{"formula": "CsPbCO3H", "sg": "P-6m2, hexagonal", "case": "at 3 GPa", "xc": "GLLB-SC", "remark": "doubtful", "mean electron mass [electron masses]": 0.24}
{"formula": "lanthanum zirconate (La2Zr2O7)", "sg": "Fd-3m, cubic", "case": "biaxially strained by +1% in the (001) plane", "xc": "DFT-r2SCAN", "mean electron mass [electron masses]": 1.08}